According to r2SCAN+rVV10, rhombohedral calcium lanthanum yttrium selenide Ca4LaY3Se8 [R-3m] has a shear modulus of 41.6 GPa, a Young's modulus of 104 GPa, a Poisson ratio of 0.24, a density of 4.96 g/cm³, a hydrostatic bulk modulus of 67.3 GPa and a universal anisotropy index of 1.2.